Calculated properties

HfSiC2 (P3m1) by DFT (PBE) => cell parameter a 3.324 Å, unit-cell edge length c 16.63 Å, crystal density 7.221 g/cm^3, average nearest-neighbor distance 1.993 Å
SrRb4Se2F2 (P4/mmm) by HSE06+D3(BJ) => calculated band gap 2.00 eV
ordered Si3.5Ge1.5C2 (R3m), at 1 GPa by rev-vdW-DF2 => mean density of states in a window of roughly ±0.4 eV centred on EF 0.248 states/eV per atom
CuAu-ordered InGaP2 (P-4m2), +1% biaxial strain in the (001) plane by DFT (PBE) => mean atomic volume 23.8 A^3/atom